According to r2SCAN, a Ga atom (bonded to 5 O; 3.93 Å from the defect) at an O vacancy holding one H (charge -1; as H on metal; the missing O was bonded to 3 Ga; nearest metals Ga at 1.8 Å, Ga at 1.9 Å, Ga at 2.4 Å, Ga at 3.3 Å and Ga at 3.6 Å) in Ga2O3 in the amorphous state (remark: such values missed their lab check; a learned potential made the glass; metals trap two of the electrons, and in HSE06 such forms are almost never as stable as charge +1) has a ⁷¹Ga quadrupole coupling C_Q (eQV_zz/h) of -13.0 MHz and a quadrupole asymmetry parameter η of 0.54. At the detailed balance with unit sticking on r2SCAN+rVV10//rev-vdW-DF2 level, the HCN/Co(0001) adsorption system (remark: the same calculation in rev-vdW-DF2 missed its lab check on binding energies) shows a log10(k_des/s⁻¹) at 200 °C of -4.9, a log10(k_des/s⁻¹) at 300 °C of -1.1 and a log10(k_des/s⁻¹) at 400 °C of 1.5. According to ωB97M-V//ωB97X-D3(BJ), the gas-phase abstraction reaction of BCl3 with CH3 to give BCl2 and CH3Cl (remark: this method missed its lab check on activation energies; the saddle lies below the separated products) has a H(TS) − H(separated reactants) at 298 K on the doublet (S = 1/2) surface of 147.1 kJ/mol. At the transition-state theory on optB88-vdW//r2SCAN+rVV10 level, butylamine adsorbed on methylated amorphous SiO2 with 2.8 Si-CH3/nm² and 1.4 OH/nm² (model of SiOCH) (at a gas pressure of 10 Pa, in a 1.45 nm² simulation cell) (remark: not checked against measurements; one patch of a glass that a learned potential made; the slab may have a lower form) shows a log10 of the equilibrium fractional coverage of the molecular (non-dissociated) precursor state at 250 °C, ignoring its reactions of -2.5.